Relaxed structures from a DFT study of these cases:
- a Ga vacancy with added 3 H near the interface of pseudomorphic Al0.25Ga0.75N on GaN(0001)
- a Ga vacancy near the interface of pseudomorphic Al0.25Ga0.75N on GaN(0001)

They can include metastable forms and reference structures, such as a clean host or a free molecule. Learned potentials proposed many of the starting structures, and made any amorphous part.

A periodic cell (Al20Ga139H3N160, charge +2, net moment 2 μB), relaxed in r2SCAN:
322
Lattice="12.7344 0 0 0 11.0283 0 0 0 25.7721" pbc="T T T"
N 0 1.841 0.726
N 3.184 1.838 0.686
N 6.367 1.841 0.733
N 9.551 1.84 0.684
N 1.59 4.596 0.733
N 4.777 4.595 0.735
N 7.959 4.595 0.737
N 11.144 4.596 0.729
N 0 7.354 0.685
N 3.184 7.356 0.734
N 6.369 7.354 0.69
N 9.552 7.356 0.734
N 1.593 10.11 0.728
N 4.773 10.111 0.735
N 7.963 10.11 0.735
N 11.141 10.11 0.727
Ga 11.138 0.923 1.35
Ga 1.596 0.923 1.351
Ga 4.769 0.924 1.356
Ga 7.965 0.924 1.355
Ga -0.001 3.677 1.364
Ga 3.183 3.671 1.354
Ga 6.367 3.677 1.369
Ga 9.552 3.671 1.355
Ga 1.586 6.438 1.354
Ga 4.781 6.438 1.356
Ga 7.955 6.438 1.358
Ga 11.149 6.437 1.355
Ga 0 9.186 1.351
Ga 3.182 9.192 1.366
Ga 6.368 9.186 1.356
Ga 9.553 9.192 1.367
N 1.592 0.921 3.305
N 4.772 0.921 3.309
N 7.96 0.921 3.309
N 11.14 0.921 3.304
N 3.183 3.675 3.308
N 6.367 3.678 3.319
N 9.549 3.675 3.31
N 12.733 3.677 3.313
N 1.589 6.435 3.308
N 4.777 6.436 3.311
N 7.956 6.435 3.313
N 11.143 6.435 3.31
N -0.001 9.189 3.305
N 3.182 9.191 3.315
N 6.366 9.188 3.311
N 9.55 9.19 3.317
Ga -0.001 1.837 3.934
Ga 3.181 1.839 3.939
Ga 6.366 1.838 3.937
Ga 9.551 1.838 3.939
Ga 1.591 4.596 3.936
Ga 4.772 4.596 3.939
Ga 7.959 4.597 3.941
Ga 11.142 4.596 3.937
Ga -0.001 7.354 3.94
Ga 3.182 7.353 3.937
Ga 6.366 7.353 3.945
Ga 9.55 7.352 3.94
Ga 1.589 10.111 3.935
Ga 4.774 10.11 3.937
Ga 7.957 10.111 3.937
Ga 11.143 10.112 3.935
N 3.18 1.839 5.894
N 6.365 1.839 5.895
N 9.55 1.838 5.895
N 12.732 1.838 5.891
N 1.59 4.596 5.894
N 4.772 4.596 5.899
N 7.957 4.597 5.905
N 11.141 4.596 5.895
N 3.181 7.352 5.896
N 6.365 7.352 5.907
N 9.547 7.352 5.903
N 12.733 7.353 5.896
N 1.589 10.11 5.892
N 4.773 10.109 5.896
N 7.956 10.11 5.897
N 11.141 10.111 5.892
Ga 1.588 0.919 6.518
Ga 4.771 0.92 6.515
Ga 7.957 0.921 6.515
Ga 11.143 0.92 6.518
Ga -0.001 3.674 6.516
Ga 3.179 3.675 6.519
Ga 6.362 3.675 6.519
Ga 9.552 3.674 6.516
Ga 1.59 6.433 6.519
Ga 4.769 6.433 6.52
Ga 7.957 6.434 6.525
Ga 11.143 6.432 6.516
Ga 3.179 9.191 6.519
Ga 6.364 9.194 6.519
Ga 9.551 9.194 6.516
Ga 12.733 9.193 6.517
N 1.586 0.919 8.476
N 4.769 0.92 8.473
N 7.957 0.92 8.474
N 11.142 0.919 8.477
N 3.179 3.675 8.48
N 6.36 3.673 8.489
N 9.551 3.672 8.481
N 12.731 3.674 8.476
N 1.589 6.433 8.48
N 4.768 6.433 8.489
N 7.954 6.435 8.51
N 11.142 6.432 8.48
N 3.177 9.19 8.482
N 6.362 9.193 8.485
N 9.551 9.194 8.483
N 12.731 9.192 8.475
Ga 3.177 1.835 9.099
Ga 6.362 1.826 9.098
Ga 9.551 1.83 9.1
Ga 12.732 1.837 9.105
Ga 1.586 4.593 9.098
Ga 4.764 4.593 9.103
Ga 7.959 4.576 9.081
Ga 11.145 4.592 9.098
Ga 0 7.358 9.095
Ga 3.173 7.354 9.105
Ga 6.346 7.362 9.087
Ga 9.566 7.362 9.084
Ga 1.583 10.113 9.103
Ga 4.765 10.116 9.096
Ga 7.958 10.116 9.097
Ga 11.148 10.115 9.103
N 3.176 1.832 11.057
N 6.363 1.823 11.059
N 9.549 1.832 11.059
N 12.73 1.835 11.067
N 1.584 4.594 11.059
N 4.763 4.594 11.073
N 7.962 4.585 11.084
N 11.142 4.594 11.059
N 3.176 7.353 11.076
N 6.353 7.357 11.1
N 9.556 7.356 11.087
N 12.728 7.358 11.052
N 1.579 10.113 11.064
N 4.768 10.116 11.055
N 7.957 10.118 11.056
N 11.145 10.112 11.065
Ga 7.957 6.432 11.475
Ga 1.585 0.918 11.701
Ga 4.762 0.921 11.697
Ga 7.959 0.923 11.702
Ga 11.143 0.919 11.7
Ga -0.001 3.67 11.688
Ga 3.16 3.661 11.681
Ga 6.35 3.653 11.659
Ga 9.575 3.657 11.686
Ga 1.572 6.428 11.678
Ga 4.748 6.423 11.697
Ga 11.163 6.421 11.686
Ga 3.174 9.206 11.673
Ga 6.362 9.23 11.679
Ga 9.549 9.218 11.68
Ga 12.731 9.19 11.701
N 3.157 3.623 13.645
N 6.361 3.644 13.602
N 9.576 3.619 13.644
N 12.73 3.674 13.641
N 1.531 6.438 13.641
N 11.194 6.436 13.643
N 3.173 9.216 13.624
N 6.362 9.211 13.626
N 9.55 9.216 13.625
N 1.611 0.936 13.666
N 4.73 0.942 13.663
N 7.99 0.942 13.669
N 11.115 0.937 13.664
N 4.774 6.443 13.698
N 12.728 9.15 13.669
N 7.947 6.441 13.97
Ga 4.761 4.516 14.203
Ga 7.968 4.47 14.238
Ga 3.094 7.394 14.203
Ga 9.658 7.409 14.245
Al 6.303 7.456 14.216
Al 3.166 1.829 14.272
Ga 6.356 1.811 14.285
Al 9.56 1.822 14.272
Ga 12.732 1.84 14.285
Ga 1.58 4.59 14.279
Ga 11.149 4.588 14.285
Al 12.733 7.353 14.269
Ga 1.577 10.12 14.287
Ga 4.76 10.127 14.291
Ga 7.96 10.122 14.293
Ga 11.151 10.124 14.286
H 7.832 6.492 15.013
N 6.309 7.421 16.077
N 3.175 1.841 16.169
N 9.551 1.829 16.17
N 0.001 1.877 16.243
N 6.347 1.862 16.242
N 7.924 4.306 16.164
N 4.784 4.548 16.191
N 1.557 4.578 16.238
N 11.178 4.572 16.243
Ga 4.754 6.441 16.214
N 0.004 7.352 16.166
N 3.123 7.401 16.189
N 9.791 7.528 16.171
N 1.619 10.091 16.243
N 4.736 10.095 16.245
N 7.977 10.095 16.248
N 11.119 10.11 16.243
Al 3.18 9.196 16.846
Ga 1.593 0.92 16.857
Ga 4.749 0.912 16.863
Ga 7.952 0.927 16.86
Ga 11.149 0.933 16.866
Al 0.006 3.67 16.854
Ga 3.159 3.662 16.859
Al 6.31 3.65 16.874
Ga 9.592 3.651 16.885
Ga 1.576 6.424 16.861
Ga 11.185 6.405 16.887
Ga -0.001 9.185 16.859
Ga 6.363 9.155 16.863
Al 9.546 9.259 16.88
H 7.882 6.486 17.87
H 5 6.439 18.07
N 0.002 3.679 18.742
N 6.352 3.682 18.75
N 3.185 9.184 18.736
N 1.623 0.938 18.809
N 4.739 0.937 18.814
N 7.99 0.946 18.811
N 11.111 0.943 18.814
N 3.185 3.64 18.811
N 9.554 3.641 18.821
N 11.184 6.447 18.821
N 1.564 6.452 18.81
N -0.001 9.151 18.81
N 6.368 9.152 18.823
N 9.548 9.202 18.754
N 7.928 6.46 18.894
N 4.827 6.451 19.066
Ga 0.002 1.847 19.431
Al 3.178 1.833 19.428
Ga 6.364 1.835 19.436
Al 9.552 1.836 19.432
Ga 1.585 4.591 19.437
Ga 7.952 4.569 19.441
Ga 11.155 4.588 19.445
Al 0.005 7.356 19.431
Ga 9.585 7.378 19.438
Ga 1.595 10.11 19.426
Ga 4.767 10.107 19.433
Ga 7.963 10.12 19.439
Ga 11.144 10.114 19.435
Ga 4.774 4.531 19.501
Ga 3.139 7.388 19.467
Al 6.406 7.411 19.532
N 3.183 1.841 21.31
N 9.552 1.841 21.312
N 0.005 7.353 21.311
N 0.002 1.878 21.38
N 6.368 1.879 21.383
N 1.561 4.578 21.384
N 4.807 4.567 21.424
N 7.925 4.579 21.384
N 11.177 4.578 21.387
N 3.183 7.394 21.402
N 6.386 7.367 21.38
N 9.557 7.393 21.381
N 1.628 10.091 21.376
N 4.744 10.091 21.384
N 7.993 10.097 21.386
N 11.113 10.092 21.381
Ga 1.598 0.923 21.994
Ga 4.767 0.927 21.998
Ga 7.969 0.928 22
Ga 11.138 0.925 21.995
Al 0.002 3.676 21.998
Ga 3.175 3.662 22.016
Al 6.373 3.672 22.016
Ga 9.553 3.668 22
Ga 1.583 6.436 22.008
Ga 4.784 6.44 22.021
Ga 7.971 6.435 22.024
Ga 11.156 6.44 22
Ga 0.003 9.185 21.995
Al 3.184 9.197 22.006
Ga 6.371 9.205 22.026
Al 9.554 9.195 21.998
N 1.627 0.94 23.943
N 4.741 0.942 23.946
N 7.995 0.942 23.948
N 11.109 0.941 23.943
N 9.552 3.638 23.947
N 0.001 3.678 23.883
N 6.372 3.677 23.896
N 11.18 6.456 23.946
N 0.001 9.151 23.943
N 3.185 9.194 23.889
N 9.551 9.192 23.884
N 3.181 3.636 23.957
N 1.558 6.454 23.952
N 4.811 6.455 23.961
N 7.931 6.452 23.962
N 6.369 9.159 23.965
Ga 0.001 1.844 24.551
Al 3.183 1.837 24.565
Ga 6.368 1.842 24.559
Al 9.553 1.84 24.562
Ga 1.586 4.594 24.56
Ga 4.78 4.592 24.561
Ga 7.96 4.592 24.566
Ga 11.148 4.595 24.554
Al 0.001 7.355 24.564
Ga 3.183 7.36 24.56
Al 6.371 7.356 24.57
Ga 9.557 7.361 24.561
Ga 1.595 10.109 24.554
Ga 4.77 10.113 24.562
Ga 7.968 10.112 24.561
Ga 11.14 10.109 24.551

A periodic cell (Al20Ga139H3N160, charge +1, net moment 1 μB), relaxed in r2SCAN:
322
Lattice="12.7344 0 0 0 11.0283 0 0 0 25.7721" pbc="T T T"
N 3.182 1.84 0.672
N 6.366 1.842 0.718
N 9.549 1.84 0.672
N 12.733 1.842 0.717
N 1.589 4.596 0.717
N 4.776 4.596 0.717
N 7.956 4.596 0.717
N 11.142 4.596 0.718
N 3.182 7.356 0.718
N 6.366 7.354 0.671
N 9.549 7.356 0.717
N 12.733 7.354 0.672
N 1.592 10.11 0.717
N 4.772 10.11 0.718
N 7.959 10.11 0.718
N 11.139 10.11 0.718
Ga 1.595 0.924 1.345
Ga 4.768 0.924 1.345
Ga 7.963 0.924 1.346
Ga 11.136 0.924 1.345
Ga 3.182 3.671 1.345
Ga 9.549 3.672 1.346
Ga 1.585 6.438 1.345
Ga 4.779 6.438 1.345
Ga 7.952 6.438 1.346
Ga 11.146 6.438 1.346
Ga 6.365 9.185 1.346
Ga 12.733 9.186 1.345
Ga 6.366 3.678 1.357
Ga 12.733 3.677 1.357
Ga 3.182 9.192 1.357
Ga 9.549 9.192 1.357
N 1.592 0.922 3.298
N 4.772 0.922 3.298
N 7.959 0.922 3.299
N 11.139 0.922 3.298
N 3.182 3.676 3.298
N 6.366 3.678 3.306
N 9.549 3.676 3.299
N 12.732 3.678 3.305
N 1.588 6.436 3.298
N 4.776 6.436 3.299
N 7.955 6.436 3.299
N 11.142 6.436 3.299
N 3.182 9.192 3.306
N 6.366 9.189 3.299
N 9.549 9.192 3.306
N 12.732 9.19 3.298
Ga 3.182 1.84 3.938
Ga 6.366 1.839 3.936
Ga 9.549 1.84 3.939
Ga 12.733 1.839 3.935
Ga 1.591 4.597 3.935
Ga 4.773 4.597 3.936
Ga 7.958 4.597 3.937
Ga 11.14 4.597 3.936
Ga 3.182 7.353 3.936
Ga 6.366 7.354 3.94
Ga 9.549 7.353 3.937
Ga 12.733 7.354 3.939
Ga 1.589 10.112 3.935
Ga 4.775 10.111 3.936
Ga 7.957 10.111 3.936
Ga 11.142 10.111 3.936
N 3.182 1.84 5.892
N 6.365 1.84 5.891
N 9.549 1.84 5.893
N 12.732 1.839 5.89
N 1.59 4.597 5.89
N 4.774 4.597 5.891
N 7.957 4.598 5.892
N 11.14 4.597 5.891
N 3.182 7.353 5.891
N 6.366 7.354 5.894
N 9.549 7.353 5.892
N 12.732 7.354 5.892
N 1.59 10.111 5.89
N 4.774 10.111 5.891
N 7.957 10.111 5.892
N 11.141 10.111 5.891
Ga 1.589 0.921 6.524
Ga 4.774 0.921 6.524
Ga 7.957 0.921 6.524
Ga 11.141 0.921 6.524
Ga 3.181 3.678 6.524
Ga 6.365 3.678 6.525
Ga 9.549 3.678 6.526
Ga 12.733 3.678 6.524
Ga 1.59 6.435 6.524
Ga 4.773 6.435 6.525
Ga 7.957 6.435 6.527
Ga 11.14 6.435 6.526
Ga 3.181 9.192 6.524
Ga 6.365 9.192 6.526
Ga 9.549 9.192 6.525
Ga 12.733 9.193 6.524
N 1.589 0.921 8.48
N 4.773 0.921 8.48
N 7.957 0.921 8.481
N 11.141 0.921 8.48
N 3.181 3.678 8.48
N 6.366 3.678 8.485
N 9.548 3.678 8.483
N 12.732 3.678 8.482
N 1.59 6.435 8.48
N 4.774 6.435 8.483
N 7.957 6.435 8.485
N 11.14 6.435 8.483
N 3.181 9.192 8.482
N 6.365 9.192 8.483
N 9.549 9.191 8.485
N 12.733 9.192 8.48
Ga 3.181 1.84 9.11
Ga 6.365 1.838 9.112
Ga 9.549 1.839 9.11
Ga 12.733 1.839 9.112
Ga 1.591 4.597 9.112
Ga 4.771 4.597 9.112
Ga 7.958 4.597 9.116
Ga 11.141 4.597 9.112
Ga -0.001 7.355 9.11
Ga 3.181 7.354 9.111
Ga 6.365 7.354 9.113
Ga 9.549 7.353 9.115
Ga 1.589 10.112 9.112
Ga 4.773 10.112 9.111
Ga 7.956 10.112 9.112
Ga 11.143 10.112 9.112
N -0.001 1.838 11.071
N 3.181 1.84 11.066
N 6.365 1.836 11.072
N 9.549 1.839 11.067
N 1.592 4.598 11.071
N 4.77 4.597 11.072
N 7.959 4.598 11.08
N 11.14 4.598 11.072
N -0.001 7.355 11.066
N 3.18 7.352 11.07
N 6.365 7.354 11.075
N 9.549 7.351 11.08
N 1.587 10.113 11.071
N 4.774 10.113 11.071
N 7.955 10.114 11.072
N 11.144 10.113 11.072
Ga 1.591 0.922 11.705
Ga 4.769 0.922 11.703
Ga 7.959 0.923 11.704
Ga 11.142 0.922 11.703
Ga 0 3.677 11.693
Ga 3.179 3.675 11.704
Ga 6.361 3.675 11.691
Ga 9.553 3.673 11.701
Ga 1.588 6.435 11.702
Ga 4.769 6.434 11.699
Ga 7.955 6.436 11.704
Ga 11.147 6.434 11.701
Ga -0.001 9.191 11.704
Ga 3.18 9.193 11.693
Ga 6.364 9.197 11.699
Ga 9.55 9.197 11.691
N 6.362 3.675 13.646
N 12.733 3.679 13.645
N 3.18 9.192 13.644
N 9.55 9.196 13.645
N 1.621 0.939 13.668
N 4.739 0.94 13.667
N 7.988 0.938 13.671
N 11.112 0.939 13.667
N 3.181 3.643 13.669
N 9.551 3.639 13.669
N 1.559 6.452 13.666
N 4.799 6.451 13.665
N 7.926 6.453 13.694
N 11.175 6.452 13.668
N -0.001 9.157 13.668
N 6.363 9.162 13.666
Ga 7.957 4.587 14.248
Al 6.353 7.361 14.229
Ga 9.557 7.358 14.248
Ga 0.001 1.841 14.28
Al 3.179 1.841 14.268
Ga 6.361 1.833 14.277
Al 9.553 1.834 14.266
Ga 1.59 4.597 14.28
Ga 4.77 4.595 14.278
Ga 11.144 4.595 14.277
Al 0.004 7.356 14.265
Ga 3.175 7.356 14.276
Ga 1.59 10.113 14.281
Ga 4.766 10.115 14.276
Ga 7.957 10.112 14.278
Ga 11.147 10.115 14.277
N 6.259 7.415 16.142
N 3.178 1.843 16.165
N 9.556 1.823 16.164
N 0.002 1.88 16.24
N 6.356 1.856 16.239
N 7.926 4.443 16.22
N 1.559 4.583 16.241
N 4.801 4.577 16.243
N 11.174 4.578 16.242
N 0.012 7.359 16.162
N 3.172 7.393 16.238
N 9.664 7.456 16.219
N 1.621 10.097 16.241
N 4.73 10.099 16.238
N 7.988 10.092 16.243
N 11.125 10.104 16.238
H 7.067 6.951 16.542
H 7.944 5.382 16.607
H 8.861 6.971 16.606
Ga 1.595 0.925 16.847
Ga 4.751 0.922 16.846
Ga 7.962 0.927 16.849
Ga 11.151 0.925 16.847
Al 0.008 3.675 16.843
Ga 3.17 3.667 16.848
Ga 1.586 6.439 16.847
Ga 0.007 9.189 16.848
Al 3.175 9.194 16.843
Al 6.319 3.632 16.856
Ga 9.594 3.627 16.858
Ga 4.725 6.421 16.86
Ga 11.207 6.423 16.858
Ga 6.35 9.241 16.86
Al 9.568 9.252 16.856
N 6.359 3.672 18.737
N 12.733 3.679 18.734
N 3.18 9.192 18.735
N 9.551 9.2 18.738
N 1.623 0.941 18.804
N 4.736 0.941 18.803
N 7.99 0.939 18.805
N 11.112 0.94 18.803
N 3.181 3.641 18.804
N 9.556 3.632 18.805
N 1.557 6.453 18.803
N 4.797 6.453 18.804
N 11.183 6.452 18.805
N -0.001 9.153 18.805
N 6.36 9.163 18.804
N 7.927 6.452 19.022
Ga 0.002 1.848 19.416
Al 3.178 1.841 19.414
Ga 6.36 1.834 19.42
Al 9.554 1.829 19.418
Ga 7.953 4.542 19.424
Ga 1.584 4.594 19.416
Ga 4.773 4.591 19.422
Ga 11.153 4.59 19.422
Al 0.008 7.357 19.418
Ga 3.169 7.365 19.419
Al 6.313 7.384 19.427
Ga 9.594 7.385 19.424
Ga 1.595 10.111 19.415
Ga 4.755 10.116 19.419
Ga 7.962 10.111 19.423
Ga 11.147 10.115 19.42
N 3.182 1.84 21.3
N 9.55 1.838 21.301
N 0 7.354 21.301
N 6.361 7.357 21.307
N -0.001 1.878 21.369
N 6.365 1.875 21.37
N 1.557 4.578 21.369
N 4.806 4.577 21.371
N 7.925 4.571 21.376
N 11.175 4.577 21.372
N 3.182 7.392 21.371
N 9.555 7.394 21.377
N 1.623 10.092 21.369
N 4.74 10.092 21.371
N 7.99 10.092 21.372
N 11.11 10.093 21.371
Ga 1.597 0.924 21.981
Ga 4.763 0.925 21.983
Ga 7.964 0.927 21.984
Ga 11.138 0.925 21.983
Al 0.001 3.676 21.982
Ga 3.179 3.668 21.982
Al 6.359 3.672 21.985
Ga 9.557 3.664 21.986
Ga 1.584 6.437 21.983
Ga 4.772 6.433 21.987
Ga 7.952 6.438 21.982
Ga 11.157 6.435 21.987
Ga 0.001 9.185 21.983
Al 3.18 9.193 21.982
Ga 6.365 9.194 21.987
Al 9.551 9.2 21.985
N 1.625 0.941 23.932
N 4.739 0.941 23.933
N 7.992 0.941 23.933
N 11.106 0.941 23.933
N 3.182 3.638 23.933
N 9.549 3.637 23.934
N 6.366 3.677 23.87
N 12.733 3.678 23.87
N 1.556 6.455 23.933
N 4.809 6.455 23.934
N 7.923 6.454 23.93
N 11.176 6.455 23.934
N 3.182 9.192 23.87
N 6.366 9.152 23.934
N 9.549 9.192 23.871
N 12.733 9.152 23.933
Ga -0.001 1.844 24.541
Al 3.182 1.84 24.549
Ga 6.365 1.843 24.543
Ga 1.586 4.594 24.542
Ga 4.777 4.593 24.543
Ga 7.953 4.594 24.542
Ga 11.147 4.594 24.543
Ga 3.181 7.36 24.542
Al 6.366 7.354 24.55
Ga 9.55 7.359 24.543
Ga 1.594 10.109 24.541
Ga 4.768 10.109 24.543
Ga 7.962 10.109 24.543
Ga 11.139 10.109 24.542
Al 9.55 1.838 24.551
Al 0 7.355 24.55

A periodic cell (Al20Ga139H3N160, charge +1, net moment 1 μB), relaxed in r2SCAN:
322
Lattice="12.7344 0 0 0 11.0283 0 0 0 25.7721" pbc="T T T"
N 0 1.84 0.716
N 3.184 1.838 0.671
N 6.367 1.84 0.717
N 9.55 1.838 0.672
N 1.59 4.594 0.717
N 4.777 4.594 0.717
N 7.957 4.595 0.716
N 11.144 4.594 0.717
N 0 7.352 0.671
N 3.184 7.354 0.717
N 6.367 7.352 0.671
N 9.55 7.354 0.716
N 1.593 10.108 0.716
N 4.774 10.108 0.717
N 7.96 10.108 0.717
N 11.141 10.108 0.717
Ga 1.597 0.922 1.344
Ga 4.77 0.922 1.344
Ga 7.964 0.922 1.345
Ga 11.137 0.922 1.344
Ga 3.183 3.67 1.344
Ga 9.55 3.67 1.345
Ga 1.586 6.436 1.344
Ga 4.78 6.436 1.345
Ga 7.954 6.436 1.345
Ga 11.148 6.436 1.345
Ga 0 9.184 1.344
Ga 6.367 9.184 1.345
Ga 0 3.676 1.356
Ga 6.367 3.676 1.356
Ga 3.183 9.19 1.356
Ga 9.551 9.19 1.357
N 1.593 0.92 3.297
N 4.774 0.92 3.297
N 7.96 0.92 3.298
N 11.14 0.92 3.298
N -0.001 3.676 3.305
N 3.184 3.674 3.297
N 6.367 3.676 3.305
N 9.55 3.674 3.298
N 1.59 6.434 3.297
N 4.777 6.434 3.298
N 7.957 6.434 3.298
N 11.144 6.434 3.298
N 0 9.188 3.297
N 3.184 9.19 3.305
N 6.367 9.188 3.298
N 9.55 9.19 3.305
Ga 0 1.837 3.934
Ga 3.183 1.838 3.938
Ga 6.367 1.837 3.935
Ga 9.551 1.838 3.938
Ga 1.592 4.596 3.934
Ga 4.774 4.596 3.935
Ga 7.96 4.596 3.936
Ga 11.141 4.596 3.935
Ga 0 7.352 3.938
Ga 3.184 7.351 3.935
Ga 6.367 7.352 3.939
Ga 9.55 7.351 3.936
Ga 1.591 10.11 3.934
Ga 4.776 10.11 3.935
Ga 7.958 10.11 3.936
Ga 11.143 10.11 3.935
N -0.001 1.838 5.889
N 3.183 1.838 5.891
N 6.367 1.838 5.89
N 9.55 1.839 5.892
N 1.592 4.595 5.889
N 4.775 4.596 5.891
N 7.959 4.596 5.891
N 11.141 4.596 5.891
N -0.001 7.352 5.892
N 3.184 7.352 5.89
N 6.367 7.352 5.893
N 9.55 7.352 5.891
N 1.591 10.11 5.889
N 4.776 10.109 5.89
N 7.958 10.109 5.891
N 11.142 10.109 5.89
Ga 1.591 0.919 6.523
Ga 4.775 0.919 6.523
Ga 7.958 0.919 6.524
Ga 11.143 0.919 6.523
Ga -0.001 3.676 6.523
Ga 3.183 3.676 6.523
Ga 6.367 3.676 6.525
Ga 9.55 3.677 6.525
Ga 1.591 6.433 6.523
Ga 4.775 6.433 6.525
Ga 7.959 6.433 6.526
Ga 11.142 6.433 6.525
Ga 0 9.191 6.523
Ga 3.183 9.191 6.523
Ga 6.367 9.191 6.525
Ga 9.55 9.19 6.525
N 1.591 0.919 8.479
N 4.775 0.919 8.479
N 7.958 0.919 8.48
N 11.142 0.919 8.48
N -0.001 3.676 8.481
N 3.183 3.676 8.479
N 6.367 3.676 8.484
N 9.55 3.677 8.482
N 1.591 6.433 8.479
N 4.775 6.434 8.482
N 7.959 6.433 8.484
N 11.141 6.434 8.482
N 0 9.191 8.479
N 3.183 9.191 8.481
N 6.366 9.19 8.482
N 9.55 9.19 8.484
Ga 0 1.837 9.111
Ga 3.182 1.838 9.109
Ga 6.366 1.836 9.112
Ga 9.55 1.837 9.109
Ga 1.592 4.596 9.111
Ga 4.773 4.595 9.111
Ga 7.959 4.596 9.115
Ga 11.142 4.595 9.111
Ga 0 7.353 9.109
Ga 3.182 7.352 9.11
Ga 6.366 7.352 9.112
Ga 9.55 7.351 9.115
Ga 1.59 10.111 9.111
Ga 4.774 10.111 9.111
Ga 7.957 10.111 9.111
Ga 11.144 10.11 9.111
N 0 1.836 11.07
N 3.182 1.839 11.065
N 6.366 1.834 11.072
N 9.551 1.837 11.067
N 1.593 4.596 11.07
N 4.771 4.595 11.071
N 7.96 4.597 11.079
N 11.141 4.596 11.072
N 9.55 7.35 11.079
N 0 7.353 11.065
N 3.182 7.351 11.07
N 6.367 7.352 11.074
N 1.589 10.111 11.07
N 4.775 10.112 11.07
N 7.957 10.112 11.071
N 11.146 10.111 11.071
Ga 1.593 0.92 11.704
Ga 4.77 0.921 11.702
Ga 7.96 0.921 11.704
Ga 11.143 0.92 11.702
Ga 0.001 3.675 11.693
Ga 3.181 3.674 11.704
Ga 6.362 3.673 11.69
Ga 9.554 3.671 11.7
Ga 1.589 6.433 11.701
Ga 4.77 6.432 11.698
Ga 7.957 6.434 11.703
Ga 11.148 6.433 11.7
Ga 0.001 9.189 11.703
Ga 3.181 9.191 11.692
Ga 6.365 9.195 11.698
Ga 9.552 9.196 11.69
N 0 3.677 13.645
N 6.363 3.673 13.645
N 3.181 9.19 13.644
N 9.552 9.194 13.645
N 1.622 0.938 13.668
N 4.741 0.938 13.666
N 7.989 0.937 13.67
N 11.114 0.938 13.666
N 3.182 3.641 13.668
N 9.552 3.638 13.669
N 1.56 6.45 13.665
N 4.8 6.449 13.665
N 7.927 6.451 13.693
N 11.176 6.45 13.668
N 0 9.155 13.668
N 6.364 9.16 13.665
Ga 7.958 4.586 14.247
Al 6.354 7.359 14.229
Ga 9.558 7.357 14.247
Ga 0.002 1.839 14.279
Al 3.18 1.839 14.267
Ga 6.363 1.832 14.276
Al 9.554 1.832 14.265
Ga 1.591 4.596 14.279
Ga 4.771 4.594 14.277
Ga 11.145 4.594 14.276
Al 0.005 7.354 14.264
Ga 3.176 7.354 14.275
Ga 1.591 10.112 14.28
Ga 4.768 10.114 14.275
Ga 7.958 10.111 14.277
Ga 11.149 10.114 14.276
N 6.261 7.414 16.141
N 3.179 1.841 16.164
N 9.557 1.821 16.163
N 0.004 1.878 16.239
N 6.358 1.854 16.239
N 7.927 4.442 16.219
N 1.56 4.581 16.24
N 4.803 4.576 16.242
N 11.176 4.577 16.241
N 0.013 7.357 16.162
N 3.173 7.392 16.237
N 9.665 7.454 16.219
N 1.623 10.095 16.24
N 4.732 10.097 16.237
N 7.99 10.091 16.242
N 11.127 10.102 16.238
H 7.068 6.949 16.542
H 7.945 5.38 16.606
H 8.861 6.969 16.604
Ga 1.597 0.923 16.846
Ga 4.753 0.92 16.846
Ga 7.964 0.926 16.848
Ga 11.152 0.924 16.846
Al 0.009 3.674 16.842
Ga 3.172 3.665 16.847
Ga 1.587 6.437 16.846
Ga 0.008 9.187 16.848
Al 3.176 9.192 16.842
Al 6.321 3.631 16.855
Ga 9.596 3.625 16.858
Ga 4.726 6.42 16.859
Ga 11.208 6.421 16.858
Ga 6.352 9.24 16.859
Al 9.569 9.25 16.855
N 0 3.678 18.733
N 6.36 3.67 18.737
N 3.181 9.19 18.734
N 9.553 9.199 18.737
N 1.624 0.94 18.803
N 4.737 0.939 18.803
N 7.992 0.938 18.804
N 11.113 0.939 18.803
N 3.182 3.639 18.803
N 9.557 3.63 18.804
N 1.558 6.451 18.802
N 4.798 6.451 18.803
N 11.185 6.45 18.805
N 0.001 9.152 18.804
N 6.362 9.162 18.803
N 7.929 6.45 19.021
Ga 0.003 1.846 19.415
Al 3.18 1.84 19.413
Ga 6.362 1.833 19.419
Al 9.555 1.827 19.417
Ga 7.954 4.54 19.423
Ga 1.585 4.592 19.416
Ga 4.775 4.59 19.421
Ga 11.155 4.588 19.422
Al 0.01 7.356 19.417
Ga 3.171 7.364 19.419
Al 6.315 7.382 19.426
Ga 9.596 7.383 19.424
Ga 1.597 10.11 19.415
Ga 4.756 10.114 19.419
Ga 7.964 10.109 19.422
Ga 11.148 10.113 19.419
N 3.183 1.838 21.299
N 9.552 1.836 21.3
N 0.001 7.353 21.3
N 6.362 7.355 21.307
N 0.001 1.877 21.369
N 6.366 1.874 21.37
N 1.559 4.577 21.369
N 4.807 4.576 21.371
N 7.927 4.57 21.376
N 11.176 4.576 21.371
N 3.183 7.39 21.37
N 9.556 7.393 21.376
N 1.625 10.091 21.368
N 4.741 10.091 21.37
N 7.992 10.091 21.371
N 11.111 10.091 21.37
Ga 1.598 0.923 21.98
Ga 4.765 0.924 21.982
Ga 7.966 0.925 21.983
Ga 11.139 0.924 21.982
Al 0.003 3.675 21.981
Ga 3.18 3.666 21.981
Al 6.36 3.671 21.984
Ga 9.558 3.663 21.986
Ga 1.585 6.436 21.982
Ga 4.773 6.432 21.986
Ga 7.953 6.437 21.981
Ga 11.158 6.434 21.986
Ga 0.002 9.183 21.982
Al 3.182 9.191 21.982
Ga 6.366 9.193 21.986
Al 9.553 9.198 21.984
N 1.627 0.939 23.931
N 4.74 0.939 23.932
N 7.994 0.939 23.933
N 11.108 0.939 23.932
N 3.183 3.636 23.932
N 9.551 3.636 23.933
N 0 3.676 23.869
N 6.367 3.676 23.869
N 1.557 6.453 23.933
N 4.81 6.453 23.933
N 7.924 6.453 23.929
N 11.177 6.453 23.933
N 0 9.15 23.932
N 3.183 9.19 23.869
N 6.367 9.15 23.933
N 9.551 9.19 23.87
Ga 0.001 1.843 24.54
Al 3.183 1.838 24.549
Ga 6.367 1.841 24.542
Al 9.551 1.837 24.55
Ga 1.588 4.593 24.541
Ga 4.778 4.592 24.542
Ga 7.955 4.592 24.542
Ga 11.148 4.592 24.542
Al 0.001 7.353 24.549
Ga 3.182 7.358 24.542
Al 6.367 7.352 24.549
Ga 9.551 7.357 24.542
Ga 1.596 10.108 24.54
Ga 4.769 10.107 24.542
Ga 7.963 10.107 24.542
Ga 11.14 10.107 24.541
